Simulation summary

Crystal, Space group, System, Functional, Remark, Result, expt.
orthorhombic Sr₄Sn₂BiSbP₄, No. 42, "Ca(Sr) (next to 5 P and 1 Sn), substitution level 1/8", PBE, -, substitutional energy 0.14 eV, -
monoclinic zirconium tetrachloride (ZrCl₄), No. 13, -, LDA, -, m_e* 1.65 m_e, -
platinum dialuminide (PtAl₂), -, "slab cut parallel to the (110) plane, ~8 Å thick", r²SCAN, -, N(E) within ~0.2 eV of E_F 0.406 states/eV per atom, -
tetragonal neodymium rhodium silicide (NdRh₂Si₂), No. 139, "(100) face, t_film = 4.0 Å", PBEsol, -, surface energy γ 2.02 J m-2, -
Ir2SbAsS2, P21, -, LDA, doubtful: it includes the strain energy of another functional's geometry, formation energy from the elements -0.64 eV/atom, -
rhombohedral Pb₄S₃Se, No. 166, "(101̄0) face, t_film = 6.2 Å", revPBE, doubtful: it includes the strain energy of another functional's geometry, surface energy γ 0.36 J m-2, -
rhombohedral gallium phosphide (GaP), No. 166, -, PBE0@PBE, -, theoretical energy band gap 2.11 eV, "GaP (phase not stated): band gap 2.3 eV (indirect, approximate)"
TaWSi4, C2/m, "neutral W vacancy, 36-atom cell, from the pure elements", PBEsol, -, E_form 3.94 eV, -